Simulation summary

Cd4AgGaO6 (space group P2/m) by DFT (PBEsol) (remark: doubtful) → density of states within about 0.4 eV of the Fermi energy 0.122 states/eV per atom
AgLiH<sub>2</sub>O<sub>2</sub> (space group Pm) by PBE+D3(BJ) → formation energy from the elements -0.9 eV per atom
NiClI, 2D form by LDA+U → net magnetization 0.7 μB per atom
TiMo2NbO8 (space group Cmmm), at 4 GPa by SevenNet-l3i5 (machine-learned potential) (remark: doubtful: it relaxed to a cell whose proportions differ from the given one's by over 8%) → mean atomic volume 12 Å3/atom
NiPdPt<sub>2</sub>Ge<sub>4</sub> (space group Pm), 4.5 GPa by DFT (PBE) → mean atomic volume 16 Å3/atom
MoNb<sub>5</sub>N<sub>6</sub> (space group P-6m2) by CHGNet 0.3.0 (machine-learned potential) → mean atomic volume 11 Å3/atom
double perovskite barium nickel tungstate by DFT (PBEsol) (remark: doubtful) → harmonic mean of the directional hole effective masses 0.725 m_0
InScSi<sub>2</sub>O<sub>7</sub> (space group C2), applied [010]–[001] shear of +1.5% by DFT (PBEsol) → average nearest-neighbor distance 1.719 angstrom, shortest O–neighbor distance in the first coordination shell 1.621 angstrom, maximum first-shell bond length around oxygen 1.648 angstrom
barium nickel aluminum oxide (BaNiAl4O8) (space group Imm2) by PBE+U → maximum local spin moment 1.820 Bohr magnetons
Li<sub>6</sub>SbBi (space group R-3m), ε<sub>biax</sub> = +0.5% in the (0001) plane by DFT (PBE) → harmonic mean of the directional hole effective masses 0.208 m_0, ΔE vs. the undeformed cell 0.263 meV atom⁻¹, mean in-plane stress (negative in compression) 0.448 GPa
Fe<sub>2</sub>TiO<sub>5</sub> (iron(III) titanate) (space group Cmc2<sub>1</sub>), +3% [100] uniaxial strain, lateral dimensions fixed by DFT (PBE) (remark: doubtful) → ΔE vs. the undeformed cell 7.486 meV atom⁻¹
Al<sub>2</sub>GaRu<sub>2</sub>Pt (space group Cmmm), 7.5 GPa by PET-OMat-S (machine-learned potential) → mean atomic volume 13 Å3/atom
HgZnSSe (space group P3m1), +0.8% biaxial strain in the (0001) plane by HSE06 hybrid DFT → calculated smallest direct gap 0.837 eV
zinc-blende FeN (space group F-43m), +1.5% biaxial strain in the (001) plane by DFT-LDA → density of states within about 0.2 eV of the Fermi energy 0.651 states/eV per atom, mean magnitude of the group velocity on the Fermi surface 3.649 10⁵ m/s, ΔE vs. the undeformed cell 3.108 meV atom⁻¹, mean in-plane stress (negative in compression) 3.793 GPa
W<sub>2</sub>K<sub>3</sub>OBr<sub>10</sub> (space group I4/mmm) by DFT (PBEsol) → formation energy from the elements -1.2 eV per atom
MnCd<sub>3</sub>O<sub>4</sub> (space group Pm-3m), -3% strain applied along the [001] axis by DFT (PBEsol) → mean atomic volume 12 Å3/atom